DFT results

Cu_Si at the CSL interface between B20-type CoSi(001) and WC-type TaN(0001) with Ta termination of the TaN (most energetically favourable site, 1 impurity atom per 1.54 nm², cell matching 8:21, misorientation 0°, strain on TaN -0.5%/-1.5%) was studied in r²SCAN (remark: an idealized interface, with no sites tried inside the TaN; r2SCAN probably overstates its magnetism; the host has moments that may be an artifact; the interface was relaxed in a higher electronic state), where its d_min(Cu-Co) at the Cu solute equals 2.40 Å, its d_min(Cu-Si) at the Cu solute equals 2.47 Å, its d_min(Cu-Ta) at the Cu solute equals 2.72 Å, its Bader charge of the Cu solute equals -0.16 e and its Voronoi volume of the Cu solute equals 13.1 Å³.